Calculated properties

- ZnMg2S3 (Immm), neutral interstitial zinc, 30-atom simulation cell, with respect to the elemental phases: r²SCAN+D3(BJ) (remark: doubtful: it includes the strain energy of another functional's geometry) E_form 2.3 eV
- NbZr3C4 (R-3m), neutral niobium-on-zirconium antisite (site 2 of 2), 32-atom simulation cell, with respect to the elemental phases: PET-OMAD-S (machine-learned potential) E_form 0.3 eV
- Sc2Ge2Te5 (P-3m1), neutral interstitial hydrogen atom, 36-atom simulation cell, with respect to the elemental phases: MACE-MPA-0 (machine-learned potential) (remark: doubtful: it includes the strain energy of another functional's geometry) E_form 1.9 eV
- Ag3LiO2 (Ibam), neutral silver-site vacancy (8-fold site), 24-atom simulation cell, with respect to the elemental phases: PET-OMat-S (machine-learned potential) E_form 0.5 eV